{"formula": "Ba2LaAu", "sg": "P4mm", "xc": "PET-MAD-S 1.6 (machine-learned potential)", "remark": "without LO-TO splitting", "top zone-centre optical mode [1/cm]": 94}
{"formula": "Nb9TeSe5", "sg": "Fmm2", "xc": "rev-vdW-DF2", "ΔE_f [eV atom⁻¹]": -0.57}
{"formula": "ordered In0.5Ga0.5As", "sg": "I-42m", "case": "lead substitutional on gallium (site 2 of 2), x_Pb = 25%", "xc": "hybrid DFT (HSE06)", "computed HOMO-LUMO gap [eV]": 0.000}
{"formula": "Y4HfN5(110)", "sg": "I4/m", "case": "21.3 Å thin film", "xc": "DFT (r2SCAN)", "average nearest-neighbor distance [angstrom]": 2.301, "slab thickness between the outermost nuclei [angstrom]": 20.20, "shortest nearest-neighbor distance [angstrom]": 2.104}
{"formula": "Rb2MgCl2Br2(100)", "sg": "I4/mmm", "case": "7.5 Å thin film", "xc": "vdW-DF-cx", "ionization potential [eV]": 5.19}
{"formula": "RuCoGaGe", "sg": "F-43m", "case": "tin substitutional on gallium, 1 of 8 replaced", "xc": "SevenNet-l3i5 (machine-learned potential)", "substitutional energy [eV]": 1.14}
{"formula": "Sc2Ga2GeO8", "sg": "C2/m", "xc": "GW (G0W0@HSE06)", "computed largest eigenvalue gap in the neighborhood of the Fermi level [eV]": 5.691, "computed HOMO-LUMO gap [eV]": 5.691}
{"formula": "Ga3Al2P2Sb3(010)", "sg": "Cm", "case": "6.2 Å thin film", "xc": "N12-SX", "ionization potential [eV]": 5.21}
{"formula": "LaPt4CuGa2(11-20)", "sg": "R-3m", "case": "8.5 Å thin film", "xc": "rev-vdW-DF2", "remark": "doubtful: it includes the strain energy of another functional's geometry", "E_surf [J/m²]": 1.48}
{"formula": "YFeC", "sg": "P42/mmc", "case": "lutetium substitutional on yttrium, 1 of 8 replaced", "xc": "DFT (r2SCAN)", "unit-cell parameter a [angstrom]": 3.673, "c lattice constant [angstrom]": 6.929, "mean dopant–neighbour distance over the 4 closest atoms [angstrom]": 2.487, "ΔV/V (per-atom volumes) [%]": -0.908}
{"formula": "MgHfTi2O7", "sg": "C2", "case": "neutral O vacancy (site 2 of 4), 33-atom cell, from the pure elements", "xc": "hybrid DFT (HSE06)", "defect formation enthalpy ΔH_f [eV]": 6.23}
{"formula": "MgTb", "sg": "Pm-3m", "experimental value": "a = 3.796 Å (CsCl type)", "xc": "DFT-PBEsol", "unit-cell parameter a [angstrom]": 3.764, "mass density [g/cm3]": 5.705, "average nearest-neighbor distance [angstrom]": 3.260, "shortest nearest-neighbor distance [angstrom]": 3.260}
{"formula": "Cs2PdTe2(010)", "sg": "Immm", "case": "12.3 Å thin film", "xc": "hybrid DFT (HSE06)", "EA [eV]": 3.36}
{"formula": "ordered Sr0.5Ca0.5S2", "sg": "P4/nbm", "xc": "GLLB-SC", "computed band gap E_g [eV]": 2.47}
{"formula": "In5Ga2As3Sb4", "sg": "Cm", "case": "neutral gallium-site vacancy (next to 3 As and 1 Sb), 42 atoms per supercell, pure elements as reference", "xc": "DFT (r2SCAN)", "remark": "doubtful", "defect formation enthalpy ΔH_f [eV]": 2.27}
{"formula": "Hf3TiS5Se3", "case": "neutral selenium-site vacancy (site 1 of 3) in a sheet, supercell of 36 atoms", "xc": "DFT (r2SCAN)", "maximum local spin moment [Bohr magnetons]": 0.639}
{"formula": "Mn2Ge", "sg": "P63/mmc", "case": "(10-10) surface, 3.6 Å film", "xc": "r2SCAN+SOC", "remark": "doubtful", "work function φ [eV]": 4.21}
{"formula": "Sc6InGaN8", "sg": "C2", "xc": "DFT (r2SCAN)", "mass density [g/cm3]": 5.156, "average nearest-neighbor distance [angstrom]": 2.217, "unit-cell parameter a [angstrom]": 10.98, "cell parameter along the b axis [angstrom]": 6.379, "c lattice constant [angstrom]": 5.516, "interaxial angle β in the conventional cell [deg]": 109.2}
{"formula": "La2ScPt4Ga3", "sg": "P-4m2", "xc": "r2SCAN+SOC", "electronic DOS in a window of about ±0.4 eV centered on the Fermi energy [states/eV per atom]": 0.631}
{"formula": "L12 Ni3Fe", "sg": "Pm-3m", "case": "Ga substituting for Ni, 1 in 24", "xc": "DFT-PBEsol", "substitutional energy [eV]": -0.35}
{"formula": "CrIr3", "sg": "Pm-3m", "case": "aluminum substitutional on chromium, 1 of 8 replaced", "xc": "DFT-PBEsol", "electronic DOS in a window of about ±0.4 eV centered on the Fermi energy [states/eV per atom]": 0.753, "spin polarisation of the electronic states near the Fermi level [%]": 29.17, "cell spin magnetic moment [Bohr magnetons]": 6.678, "maximum local spin moment [Bohr magnetons]": 1.659}
{"formula": "KFe2Se3", "sg": "Cmcm", "xc": "hybrid DFT (HSE06)", "remark": "doubtful: it includes the strain energy of another functional's geometry", "ΔE_f [eV atom⁻¹]": -0.39}
{"formula": "Cd5ZnTe6", "sg": "Pm", "case": "neutral H interstitial, 24-atom cell, from the pure elements", "xc": "PET-OMat-S (machine-learned potential)", "remark": "doubtful", "defect formation enthalpy ΔH_f [eV]": 1.34}
{"formula": "Mg4YCu2", "sg": "R-3m", "case": "neutral yttrium-site vacancy, 28 atoms per supercell, pure elements as reference", "xc": "r2SCAN+SOC", "remark": "doubtful: it includes the strain energy of another functional's geometry", "defect formation enthalpy ΔH_f [eV]": 1.85}
{"formula": "BiI2Br", "sg": "P1", "xc": "r2SCAN+D3(BJ)", "remark": "doubtful", "reciprocal of the direction-averaged inverse hole effective mass [m₀]": 1.105}
{"formula": "Cr4SnS8(110)", "sg": "F-43m", "case": "10.6 Å thin film", "xc": "hybrid DFT (HSE06)", "maximum local spin moment [Bohr magnetons]": 3.003}
{"formula": "PtAl8", "sg": "I4/mmm", "xc": "r2SCAN+SOC", "electronic DOS in a window of about ±0.4 eV centered on the Fermi energy [states/eV per atom]": 0.361}
{"formula": "K2FeRuO6", "sg": "R-3m", "xc": "GAM", "magnetic moment [Bohr magnetons per atom]": 0.41}
{"formula": "ScIr2As2", "sg": "Fmmm", "xc": "rev-vdW-DF2", "electronic DOS in a window of about ±0.4 eV centered on the Fermi energy [states/eV per atom]": 0.599}
{"formula": "BaAgF5(100)", "sg": "P-1", "case": "8.3 Å thin film", "xc": "hybrid DFT (HSE06)", "computed lowest direct band-gap energy E_dir [eV]": 3.276}
{"formula": "Ca3N2(10-11)", "sg": "P-3m1", "case": "8.9 Å thin film", "xc": "DFT-PBEsol", "EA [eV]": 1.56}
{"formula": "GeSiC3", "sg": "Imm2", "xc": "r2SCAN+SOC", "remark": "doubtful: the average over energy may be far from the value at the Fermi level itself, and can even change the other way", "electronic DOS in a window of about ±0.4 eV centered on the Fermi energy [states/eV per atom]": 0.081}